Calculated properties

Crystal & Space group & System & Functional & Result \\
\hline
AuNaPbS$_2$ & P2/c & gold-197 Mössbauer spectra & r2SCAN+rVV10 & quadrupole splitting (Au) -6.31 mm/s; field gradient Vzz (Au) -59.3 ×10²¹ V/m²; field gradient's asymmetry (Au) 0.12 \\
La(SO4)Cl & P21/c & at 300 K & r²SCAN & median free path (heat carriers) 3.6 nm; median lifetime (heat carriers) 2.0 ps \\
VNiRhGa & I-4m2 & - & r2SCAN + SOC & orbital moments (spins along c, V) 0.007 μB; orbital moments (spins along c, Ni) 0.022 μB; orbital moments (spins along a, Ni) 0.014 μB \\
Ga$_4$Ir$_2$La$_3$ & C2/m & iridium-193 Mössbauer spectra & r²SCAN & quadrupole splitting (Ir) 6.24 mm/s; field gradient Vzz (Ir) 38.2 ×10²¹ V/m²; field gradient's asymmetry (Ir) 0.60 \\
GaSe$_3$SnTl & Cmcm & - & r2SCAN+rVV10 & field gradient's asymmetry (Sn) 0.17 \\
Ge$_2$IrMgSr & I$\bar{4}$m2 & iridium-193 Mössbauer spectra & r²SCAN & quadrupole splitting (Ir) -0.33 mm/s; field gradient Vzz (Ir) -2.14 ×10²¹ V/m²; field gradient's asymmetry (Ir) 0.00 \\
Ba5AuI5 & C2/m & - & r2SCAN+rVV10 & states at Fermi level with spin-orbit coupling 0.63 per eV per atom \\
Au$_2$In$_3$Mg$_3$Rh & P$\bar{6}$2m & - & r²SCAN & field gradient Vzz (Au) 19.5 ×10²¹ V/m²; field gradient's asymmetry (Au) 0.00; quadrupole coupling size (Au) 258 MHz; highest NQR line (Au) 129 MHz \\